Simulation summary

At the PET-OMat-S (machine-learned potential) level, PbZn3Se3Te (space group P3m1) shows a volume of 28.1 Å³/atom.